| Compound | Case | Method | Remark | Quadrupole coupling C_Q of ⁶⁷Zn [MHz] |
|---|---|---|---|---|
| amorphous InGaZnO4 (cooled at 270 K/ps) | Zn atom (bonded to 4 O; to 5 O without the defect; 2.57 Å from the defect) at an O vacancy (charge 0; the missing O was bonded to 2 In and 2 Zn; nearest metals Zn at 1.7 Å, In at 1.9 Å, In at 2.1 Å, Zn at 2.6 Å and Zn at 3.2 Å) | LAK on r2SCAN geometries | such values missed their lab check; a learned potential made the glass | -15.7 |